Calculated properties

rVV10 predicts that the BaTeSe2(001) surface in No. 15 (10.8 Å thin film) has an electron affinity (EA) of 4.3 eV.